Compound, Symmetry, Method, Unit-cell edge length a [Å], Unit-cell parameter b [Å], Length of lattice vector c [Å], Mass per unit volume [g/cm³], avg. NN distance rNN [Å], Cell angle beta (conventional cell) [deg]
Sn3GeSe8, P2/m, PBE+D3(BJ), 8.830, 3.790, 8.900, 5.939, 2.668, 95.39